Computed values

(100)-oriented CoCuNi surface (Imm2, no. 44), slab thickness = 3.7 Å | DFT (PBEsol) | surface formation energy: 2.46 J/m^2
(0001)-oriented AgCu3O2 surface (R-3m, no. 166), slab thickness = 9.2 Å | PBEsol+U+D3 | surface formation energy: 0.95 J/m^2